Calculated properties

Calculations on the reaction TiBr(a) → Ti(a) + Br(a) on TiN(100) with a mixed N/Ti termination with harmonic transition-state theory on optB88-vdW//rev-vdW-DF2 (remark: the same calculation in rev-vdW-DF2 missed its lab check on barriers) yield a log10 of the forward rate coefficient in s⁻¹ at 200 °C of 2.3, a log10 of the forward rate coefficient in s⁻¹ at 300 °C of 4.2, a log10 of the forward rate coefficient in s⁻¹ at 400 °C of 5.4 and a log10 of the reverse reaction rate per site in s⁻¹ at unit coverages and 300 °C of 13.1.

With RPBE//rev-vdW-DF2, we obtain for *CHC → *C2 + *H on Mo$_{3}$Si(110) (Si-terminated) a transition-state energy relative to the adsorbed reactant of 1.02 eV.

With ωB97X-D3(BJ), we obtain for gaseous Ir(O)H2⁻ (singlet, anion of: dihydridooxoiridium) a ZPVE of 0.449 eV.

Calculations on an isolated pair of neutral Mn and Ni atoms (lowest electronic state found, spin-unrestricted) with scalar-relativistic LDA (remark: unlike r2SCAN's) yield a twice the total spin projection (2S_z) at 0.8 Å of 1, a twice the total spin projection (2S_z) at 1.2 Å of 1 and a twice the total spin projection (2S_z) at 1.3 Å of 3.